N12 run on Na2AgAuTe2 [P-6m2] finished: volume per atom = 26.4 Å³/atom
DFT (r2SCAN) run on InAl3As4 [P3m1] (remark: without LO-TO splitting) finished: highest phonon wavenumber at q = 0 (without LO–TO splitting) = 378 cm-1